First-principles data

Q: What does DFT-r2SCAN give for vanadium on the Zr site in ZrSnS4 (P21) (site fraction 1/4)?
A: The total magnetic moment per cell is 1 μ_B and the maximum site-projected spin moment is 1.080 μ_B.

Task: estimate the DFT-HSE06 result for Bi substituting for S (site 1 of 2) in Cd5S3Se2 (Immm) (1 in 9) (remark: doubtful: it includes the strain energy of another functional's geometry).
Answer: energy of substitution 3.01 eV

Task: estimate the r2SCAN+SOC result for a neutral Si antisite on the Ge site (Si_{Ge}) (6-fold site) in ZrNi3Ge2Si2 (Pm) (supercell size: 32 atoms).
Answer: density of states N(E) averaged over approximately EF ± 0.4 eV 0.399 states/eV per atom

Q: What does vdW-DF2 give for B on the Ge site (B_{Ge}) in Cu2GeS3 (copper germanium sulfide) (Imm2) (site fraction 1/5) (remark: doubtful: it includes the strain energy of another functional's geometry)?
A: The energy of substitution is 0.10 eV.

Q: What does DFT-PBEsol give for a neutral Na vacancy in NaN3 (R-3m) (32-atom cell)?
A: The total magnetic moment per cell is 0.997 μ_B and the maximum site-projected spin moment is 0.040 μ_B.

Task: estimate the DFT-PBEsol result for BaSrNiPtPb6 (Amm2).
Answer: E_form -0.35 eV per atom

Task: estimate the DFT-HSE06 result for La on the Hf site (La_{Hf}) in Th3P4-type hafnium(IV) nitride (site fraction 1/12).
Answer: energy of substitution 4.12 eV

Task: estimate the DFT-PBEsol result for a neutral In self-interstitial (In_{i}) in In2NP (Pmm2) (24-atom host supercell, chemical potentials taken from the elemental phases).
Answer: formation energy 2.39 eV

Task: estimate the DFT-PBEsol result for the (11-20) surface of Sr2MgZn (R3m) (4.7 Å film).
Answer: surface energy γ 0.51 J/m2

Q: What does DFT-r2SCAN give for a neutral Co vacancy (V_{Co}) in Co2Al3 (I4/mmm) (Al-rich limit, 25-atom supercell)?
A: The formation energy is 0.09 eV.

Task: estimate the DFT-r2SCAN result for a thin film exposing the (10-10) face of Zr3C2N (around 8 Å thick, {211} surface in the parent cubic setting).
Answer: work function Φ 4.08 eV

Q: What does DFT-r2SCAN give for a neutral C interstitial in Zr3AlC (Cmcm) (30-atom cell)?
A: The density of states N(E) averaged over approximately EF ± 0.4 eV is 0.578 states/eV per atom.

Q: What does v2-sregTM give for Sb on the Pd site (Sb_{Pd}) in TiPdGe (P-62m) (dopant: Sb, 11.1%)?
A: The density of states N(E) averaged over approximately EF ± 0.4 eV is 0.684 states/eV per atom.

Q: What does TASK give for a neutral Si antisite on the Ge site (Si_{Ge}) (site 5 of 7) in Ge7Si5 (Pm) (supercell size: 24 atoms)?
A: The calculated maximum gap around the Fermi energy is 1.083 eV and the calculated gap between the highest occupied and lowest unoccupied levels is 1.083 eV.

Q: What does DFT-PBEsol give for a thin film exposing the (001) face of PdIn (about 10 Å thick, with tin in place of the outermost indium)?
A: The work function Φ is 4.37 eV.

Q: What does optB86b-vdW give for ThNAt (P4/nmm) (remark: doubtful: it includes the strain energy of another functional's geometry)?
A: The E_form is -1.90 eV per atom.

Q: What does DFT-HSE06 give for CaMg2Cu2 (110) (Cmc21) (8.1 Å thick layer)?
A: The calculated bandgap is 0.00 eV.

Q: What does DFT-PBEsol give for BaAlGaSe4 (Ama2)?
A: The electron effective mass is 0.41 m0.

Q: What does DFT (LDA) give for the (010) surface of TiW2NbO8 (Cmm2) (10.3 Å film)?
A: The calculated bandgap is 0.00 eV.

Task: estimate the DFT-r2SCAN result for Au substituting for Cu in stannite Cu2HgSnSe4 (I-42m) (1 in 8).
Answer: cell parameter a 5.899 Å, c-axis length 11.52 Å, average nearest-neighbor distance at the 4-coordinate dopant site 2.588 Å and volumetric strain based on volume per atom 1.473 %

Task: estimate the DFT-r2SCAN result for C substituting for N in KTaN2 (I-42d) (1 in 16).
Answer: cell parameter a 5.841 Å, c-axis length 8.715 Å, average nearest-neighbor distance at the 2-coordinate dopant site 2.039 Å and volumetric strain based on volume per atom 1.270 %

Q: What does DFT-PBEsol give for Zr2N (I41/amd)?
A: The density of states N(E) averaged over approximately EF ± 0.4 eV is 0.451 states/eV per atom.

Task: estimate the r2SCAN+rVV10 result for a neutral Sc vacancy (V_{Sc}) (next to 12 Fe, 3 Mg and 1 Sc) in MgSc3Fe8 (R3m) (36-atom host supercell, chemical potentials taken from the elemental phases) (remark: doubtful: it includes the strain energy of another functional's geometry).
Answer: formation energy 3.58 eV

Q: What does BEEF-vdW give for Hf2ZrNi (Pnma)?
A: The density of states N(E) averaged over approximately EF ± 0.4 eV is 1.053 states/eV per atom.

Q: What does DFT-r2SCAN give for In on the Zn site (In_{Zn}) in Ti2ZnSb3 (P-4m2) (site fraction 1/4)?
A: The energy of substitution is 0.38 eV.

Task: estimate the DFT-PBEsol result for a neutral Rh vacancy (Vac_{Rh}) (site 1 of 3) in V3Rh5 (Amm2) (Rh-rich limit, 32-atom supercell).
Answer: formation energy 2.81 eV

Task: estimate the DFT-r2SCAN result for Pb on the Sb site (Pb_{Sb}) in a sheet of Sb2Te3 (antimony tritelluride) (dopant: Pb, 12.5%).
Answer: calculated maximum gap around the Fermi energy 0.878 eV and calculated gap between the highest occupied and lowest unoccupied levels 0.000 eV

Q: What does DFT-HSE06 give for Ca4Zn2N2BiSb (Pm)?
A: The electron effective mass is 0.70 m0.

Task: estimate the r2SCAN+D3(BJ) result for Ti substituting for W in WRh6Sn (P4/mmm) (1 in 4).
Answer: density of states N(E) averaged over approximately EF ± 0.4 eV 0.652 states/eV per atom

Q: What does r2SCAN+D3(BJ)-ATM give for Bi substituting for Se in Ba3In2O5Se (P4/mmm) (1 in 4)?
A: The total magnetic moment per cell is 1 μ_B and the maximum site-projected spin moment is 0.589 μ_B.

Q: What does DFT-HSE06 give for Zr on the Zn site (Zr_{Zn}) in ZnCN2 (zinc cyanamide) (C2) (site fraction 1/8) (remark: doubtful: it includes the strain energy of another functional's geometry)?
A: The energy of substitution is -0.36 eV.

Q: What does r2SCAN+SOC give for Nb3WAl2C2 (P3m1)?
A: The density of states N(E) averaged over approximately EF ± 0.4 eV is 0.356 states/eV per atom.